{"formula": "S on Sb's site in free-standing monolayer antimonene (buckled honeycomb)", "xc": "r2SCAN+rVV10", "remark": "such values missed their lab check", "(0/+1) donor level above the valence band [eV]": 0.37, "(0/+1) donor level below the conduction band [eV]": 1.13, "ε(+1/0) vs. vacuum [eV]": -4.70, "(-1/0) acceptor level above the valence band [eV]": 1.31, "(-1/0) acceptor level below the conduction band [eV]": 0.19, "ε(0/-1) vs. vacuum [eV]": -3.76}
{"formula": "reaction Ru(CH2CHCHCH2)(PhEt)* + O* → Ru(PhEt)* + CH2CHCHCH2O* on Ru(0001) precovered with 5.0 O per nm²", "case": "1.59 nm² cell, PhEt: ethylbenzene", "xc": "harmonic transition-state theory on optB88-vdW//rev-vdW-DF2", "remark": "the same calculation in rev-vdW-DF2 missed its lab check on clean surfaces' barriers; a pose with a barely broken bond is lower; an adsorbed state may be short-lived; the barrier may be far too high, as the path may not begin at the reactant's lowest pose; only an estimate, as no saddle converged; may be too fast, as any rise to the separated fragments isn't counted", "log10 of the forward reaction rate per site in s⁻¹ at unit coverages and 200 °C": -6.7, "log10 of the forward reaction rate per site in s⁻¹ at unit coverages and 300 °C": -3.1, "log10 of the forward reaction rate per site in s⁻¹ at unit coverages and 400 °C": -0.5}
{"formula": "ionizing electron–Fe(CO)₄(PF₃) collision producing Fe(CO)₃(PF₃) + CO⁺ + 2e in the gas phase", "xc": "PBE0-D3(BJ)//ωB97X-D3(BJ)", "remark": "not checked against measurements; the double hybrid and the other functionals disagree; a ground state's spin is unsure", "thermochemical threshold Eth(0 K) [eV]": 15.59}
{"formula": "a-InGaO (In:Ga = 1:5)", "case": "O atom (bonded to 1 In and 2 Ga; 3.64 Å from the defect) at an O vacancy holding two H (charge +2; as one H on metal and a hydroxyl; the missing O was bonded to 3 Ga; nearest metals Ga at 1.8 Å, Ga at 2.1 Å, Ga at 2.1 Å, Ga at 3.1 Å and Ga at 3.6 Å)", "xc": "r²SCAN", "remark": "not checked against measurements; a learned potential made the glass; without the cell's charged background, about 0.2 eV higher per unit of positive charge; with the core hole its sign may differ", "O 1s BE shift (initial state only) vs. mean O BE of the defect-free film [eV]": 0.55, "initial-state O 1s core-level binding energy shift relative to the same atom in the defect-free structure [eV]": 0.70}
{"formula": "the aqueous oxidation of the Ge-H bond of Ge(GeH3)2(OH)-H (a cluster model of germanium) by HO2⁻", "case": "3 further explicit waters, etchant at 1 mol/L, one-step oxidation", "xc": "ωB97M-V/SMD//B3LYP-D4", "remark": "this method missed its lab check; probably too high, as this functional overestimates saddles with a long O-O bond", "Gibbs energy of the transition state relative to the separated reactants (Ge-O forms, H-O forms, Ge-H breaks, O-O breaks and H transfer, 25 °C) [kJ/mol]": 116.3}
{"formula": "a single Cl adatom on bare NiAl(110)", "xc": "transition-state theory on rev-vdW-DF2 with r2SCAN+rVV10's prefactor", "remark": "the same calculation in r2SCAN+rVV10 missed its lab check on barriers; only a scale, as the barrier is under 3 kT", "hopping rate per path in the easiest direction at 25 °C [s⁻¹]": 1.4e+12, "hopping rate per path in the easiest direction at 100 °C [s⁻¹]": 1.5e+12, "hopping rate per path in the easiest direction at 250 °C [s⁻¹]": 1.8e+12, "hopping rate per path in the easiest direction at 400 °C [s⁻¹]": 1.9e+12}
{"formula": "diamond-cubic germanium", "case": "hydrogen at an interstitial site (Hᵢ), at the measured lattice, charge 0, spin 1/2, about D3d symmetry, nucleus: Ge with 4 Ge at 2.45 Å, 9.24 Å from the atom with the most spin, mean of 6 alike", "xc": "PBEsol on HSE06 geometries", "remark": "this charge is never the stable one; probably depends on the cell's size", "Voronoi atomic spin population ρ [electrons]": 0.004}
{"formula": "RhCl(PF3)2 adsorbed on Rh(211) precovered with 4.5 Si per nm²", "case": "1.78 nm² cell", "xc": "optB88-vdW//rev-vdW-DF2", "remark": "the same calculation in rev-vdW-DF2 missed its lab check on clean surfaces; a bond is so stretched that an adsorbate may be little more than its pieces; it may split as it lands; an adsorbed state may be short-lived", "coverage-induced change in adsorption energy from the clean surface (positive if weaker) [eV]": 0.04}
{"formula": "atomic Cl adsorbed on Si-terminated CoSi2(111) precovered with 5.4 CH3 per nm²", "case": "1.12 nm² cell", "xc": "rev-vdW-DF2", "remark": "the surface itself rearranges; the layer rearranges into a lower form than its reference", "net QTAIM charge on the adsorbate [e]": -0.74, "change in surface work function after adsorption [eV]": 0.26, "highest harmonic vibrational frequency of the adsorbate [cm-1]": 285}
{"formula": "ordered Hf₀.₅Zr₀.₅O₂", "sg": "Pc", "case": "complex of a scandium dopant on a hafnium site and a gallium dopant on a hafnium site (Sc_Hf–Ga_Hf), polar orthorhombic phase, Hf and Zr in alternate (001) planes, charge -1, spin 1/2, about C1 symmetry, nucleus: Hf with 7 O at 2.03 to 2.31 Å, 4.7 Å from the atom with the most spin", "xc": "HSE06", "remark": "this charge is never the stable one", "Voronoi atomic spin population ρ [electrons]": 0.001}
{"formula": "amorphous Al₂O₃ bearing 7.2 OH groups per square nanometer", "case": "F atom (bonded to Al of the surface) of reacted SF4 (split into F2OS (with O from the slab, with no bond to the surface), HF (with H from the slab, with no bond to the surface) and F (on Al)), adsorption density 0.90 nm⁻²", "xc": "r2SCAN ΔSCF on r2SCAN+rVV10 geometries", "remark": "not checked against measurements; one small patch, and a learned potential made the glass; the surface is metastable, as it has a lower form; other products may be lower", "EB(F 1s) minus mean EB of the 4 F bonded to S in gaseous SF₄ [eV]": -3.92, "initial-state part of the F 1s BE shift, referenced to F bonded to S in gaseous SF₄, mean over 4 such atoms [eV]": -3.25, "final-state relaxation contribution to the F 1s core-level binding-energy shift vs. gaseous SF₄ (F bonded to S, mean over 4 such atoms) [eV]": -0.67}
{"formula": "Hf(HCl)(NH)Cl₃* → Hf(NH)Cl₃* + HCl* on Hf/N-terminated HfN(100)", "xc": "RPBE//rev-vdW-DF2", "remark": "freeing the products takes more than this barrier; only an estimate, as no saddle converged; a reactant or product has no intact minimum", "energy barrier for the surface reaction from the adsorbed initial state [eV]": 0.06}
{"formula": "the reaction SiH3Cl* → SiH3* + Cl* on Si-terminated PtSi(011) (axes b < a < c) precovered with 17.7 Pt per nm²", "case": "1.58 nm² cell", "xc": "RPBE//rev-vdW-DF2", "remark": "a bond is so stretched that an adsorbate may be little more than its pieces; the path may rise further; only an estimate, as no saddle converged; further bonds break past the saddle", "activation energy of the reverse reaction from the separately adsorbed products [eV]": 1.18}
{"formula": "amorphous In-Ga-Zn-O (In:Ga:Zn = 3:2:1)", "case": "In atom (bonded to 5 O; 3.36 Å from the defect) at interstitial H (charge -1; as a hydroxyl; nearest metals In at 2.6 Å, In at 2.6 Å, Ga at 2.7 Å, In at 2.7 Å and Ga at 3.0 Å)", "xc": "HSE06 on r2SCAN geometries", "remark": "such values missed their lab check, which had only other elements; a learned potential made the glass; it may ionize in a larger cell; metals trap two of the electrons, and in HSE06 such forms are almost never as stable as charge +1", "nuclear quadrupole interaction constant C_Q(¹¹⁵In) [MHz]": 336}
{"formula": "zincblende gallium(III) antimonide", "case": "copper dopant on a gallium site (Cu_Ga), charge -2, atom: Sb with 1 Cu at 2.52 Å and 3 Ga at 2.63 Å, 2.5 Å from the defect", "xc": "HSE06 ΔSCF on r2SCAN geometries", "remark": "such values missed their lab check, which had only other elements; one k-point can split like atoms by about 0.3 eV", "change in antimony 3d binding energy from its perfect-crystal value [eV]": -0.78}
{"formula": "gas-phase dissociative ionization e⁻ + FeCp2 → FeCp⁺ + Cp + 2 e⁻", "xc": "CCSD(T)//ωB97X-D3(BJ)", "remark": "not checked against measurements; some of this molecule's thresholds have a large triples correction", "thermochemical threshold Eth(0 K) [eV]": 11.69}
{"formula": "the aqueous cleavage of the Ge-Si bond of GeH(SiH3)(OH)-SiH3 (a cluster model of SiGe) by water (helped by NH3)", "case": "3 further explicit waters, etchant at 1 mol/L, associative path", "xc": "PBE0-D3(BJ)/SMD//B3LYP-D4", "remark": "this method missed its lab check; the change with temperature is unreliable; ωB97M-V's barriers for Ge and SiGe are far above those from measured etch rates", "log10 of the per-bond transition state theory rate in s⁻¹ at 80 °C in 1 M etchant": -6.4}
{"formula": "rocksalt magnesium monoxide", "case": "gallium dopant on a magnesium site (Ga_Mg), spin magnetic moments of 0 and 1 μB in charge states +1 and 0, respectively", "xc": "HISS", "remark": "one charge is never the lowest (negative U)", "ΔQ (+1/0) [amu^½ Å]": 1.69, "max. atomic displacement, +1/0 [Å]": 0.17}
{"formula": "quartz (silicon(IV) oxide)", "sg": "P3₂21", "case": "complex of copper at an interstitial site and a zirconium dopant on a silicon site (Cuᵢ–Zr_Si), charge +2, spin 1/2, about C1 symmetry, nucleus: O with 1 Si at 1.65 Å, 1 Zr at 2.03 Å and 1 Cu at 2.05 Å, 2.05 Å from the atom with the most spin", "xc": "HSE06", "¹⁷O hyperfine coupling (Axx + Ayy + Azz)/3 [MHz]": -37.1, "uniaxial hyperfine constant b of the oxygen-17 nucleus (A∥ = a + 2b) [MHz]": -11.2, "quadrupolar coupling constant χ of oxygen-17 [MHz]": 3.63, "nuclear quadrupole coupling asymmetry η": 0.81, "Voronoi atomic spin population ρ [electrons]": 0.059, "PAW-sphere s spin population of the atom [electrons]": 0.005}
{"formula": "gaseous TaOCl", "case": "name: chlorooxotantalum", "xc": "binary-encounter-Bethe (BEB) theory on G0W0 levels//ωB97X-D3(BJ)", "remark": "not checked against measurements; a ground state's spin is unsure; spin-contaminated; lacks the spin-orbit correction", "total ionisation cross section σ_ion for 70 eV electrons [Å²]": 10.1, "total ionisation cross section σ_ion for 100 eV electrons [Å²]": 9.76, "total ionisation cross section σ_ion for 200 eV electrons [Å²]": 7.73, "total ionisation cross section σ_ion for 500 eV electrons [Å²]": 4.55, "total ionisation cross section σ_ion for 1000 eV electrons [Å²]": 2.76}
{"formula": "a-InZnO (In:Zn = 5:1)", "case": "O atom (neighbours Zn at 1.92 Å (which has 4 O), In at 2.05 Å (5 O), In at 2.12 Å (5 O); 2.47 Å from the defect) at an O vacancy (charge +2; the missing O was bonded to 3 In; nearest metals In at 2.2 Å, In at 2.4 Å, In at 2.7 Å, Zn at 2.9 Å and In at 3.4 Å)", "xc": "LAK ΔSCF on r2SCAN geometries", "remark": "not checked against measurements; a learned potential made the glass; without the cell's charged background, about 0.2 eV higher per unit of positive charge", "O 1s chemical shift in binding energy, referenced to the average of all O sites in the defect-free film [eV]": 0.36}
{"formula": "elementary step cyclo[CH(O)CH₂CH₂CHCHCH₂CH₂CH]* → 1,5-COD* + O* over Pt(111)", "case": "cod: 1,5-cyclooctadiene", "xc": "rev-vdW-DF2", "O-C separation at the saddle point for the dissociating bond [Å]": 2.06, "imaginary frequency of the transition state (magnitude, rigid slab) [cm-1]": 413, "net QTAIM charge on the adsorbate in the transition state [e]": -0.36, "change in forward activation energy on including zero-point energy [eV]": 0.00}
{"formula": "carbon", "sg": "Fd3̄m", "case": "complex of a carbon self-interstitial and substitutional tin (Cᵢ–Sn_C), charge -2, Cs symmetry, local vibrational mode: the highest of 6 found about its light atoms, mainly a stretch of C-C", "xc": "RPBE at r2SCAN's lattice", "remark": "the defect has a further local mode, which wasn't calculated", "harmonic frequency [cm-1]": 1846}
{"formula": "clean (101̄0) surface of β-Si₃N₄", "case": "Zr atom (in Cl2Zr; bonded to 2 Cl, and to 3 N of the surface) of reacted ZrCl4 (split into Cl2Zr (on N and Si) and 2 × Cl (on Si)), adsorption density 0.76 nm⁻²", "xc": "r2SCAN on r2SCAN+rVV10 geometries", "remark": "other products may be lower", "ground-state q_Bader(Zr) [e]": 2.32}